the dissociation of adsorbed SiH$_2$(CH$_3$)$_2$ into adsorbed SiH(CH$_3$)$_2$ and H on Ru(0001) was studied in harmonic transition-state theory on optB88-vdW//rev-vdW-DF2 (remark: the same calculation in rev-vdW-DF2 missed its lab check on barriers; it probably has a faster way to split; no saddle was found on the path; a reactant or product has no intact minimum), where its log10 k$_b$ (s⁻¹ per site, unit coverages) at 300 °C equals 12.7.

the CHF$_2$CFCF$_3$⁺ + H + 2e⁻ channel in electron ionization of gaseous CF$_3$CHFCHF$_2$ (parent molecule: 1,1,1,2,3,3-hexafluoropropane) was studied in B2GP-PLYP-D3(BJ)//ωB97X-D3(BJ) (remark: this method's mean absolute error is over its lab check's limit), where its minimum energy thermochemically required for the reaction at 0 K equals 14.01 eV.

Within DFT (r2SCAN), a sulfur interstitial defect in copper (Cu) (#225) (P_S$_2$ = 1 bar, solid solution only, compounds not considered) (remark: not checked against measurements) is found to have a log₁₀ solubility of S (S/host atomic ratio) at 100 °C of -33.3, a log₁₀ solubility of S (S/host atomic ratio) at 400 °C of -20.6 and a log₁₀ solubility of S (S/host atomic ratio) at 800 °C of -14.6.

Within ωB97M-V/C-PCM//B3LYP-D4, the aqueous cleavage of the B-O bond of B(OH)2-OSi(OH)3 (a cluster model of borosilicate glass) by H2F3⁻ (3 further explicit waters, etchant at 1 mol/L, associative path) (remark: this method missed its lab check) is found to have a Gibbs energy of activation at 25 °C taken as the largest increase from the reactants or any preceding minimum of 41.0 kJ mol⁻¹ and a log10 of the Eyring rate constant per bond (s⁻¹) at 25 °C and 1 M etchant of 5.6.